Q: What does LDA give for the (110) surface of pyrite-type ZnSe₂ (film thickness 6.7 Å)?
A: The CBM depth below vacuum is 4.67 eV.

Q: What does revPBE give for a sheet of Cr2O5 (space group Pmmn) (2 layers) (remark: doubtful)?
A: The ionization potential (IP) is 6.15 eV.

Q: What does r2SCAN+rVV10 give for Ni incorporated on the Au sublattice in LiAuF₆ (space group R3̄) (1 out of 4)?
A: The total spin moment per cell is 1 Bohr magnetons and the largest local magnetic moment (spin contribution) is 0.417 Bohr magnetons.

Q: What does PBE give for CaSeO3 (space group Pnma)?
A: The cell parameter a is 6.515 angstrom, the b-axis length is 8.488 angstrom, the lattice constant c is 5.412 angstrom, the crystal density is 3.707 g cm⁻³, the mean nearest-neighbor separation is 1.861 angstrom and the shortest interatomic distance d_min is 1.731 angstrom.

Task: estimate the PBE result for Al₃NPAs (space group P3m1) (remark: doubtful: it includes the strain energy of another functional's geometry).
Answer: E_form -0.53 eV per atom

Q: What does vdW-DF-C09 give for the (010) surface of LaTaO₄ (space group P2/c) (film thickness 17.0 Å)?
A: The surface energy γ is 0.94 J/m2.

Task: estimate the PBEsol result for Sn incorporated on the Sb sublattice in Ba₂SrPt₃Sb₃ (space group R32) (1 out of 12).
Answer: substitutional energy 0.53 eV

Q: What does PBEsol give for TaVNb₂O₁₀ (space group Pm)?
A: The crystal density is 4.193 g cm⁻³, the mean nearest-neighbor separation is 1.802 angstrom, the cell parameter a is 5.526 angstrom, the b-axis length is 3.474 angstrom, the lattice constant c is 11.92 angstrom and the lattice angle β of the conventional cell is 90.93 deg.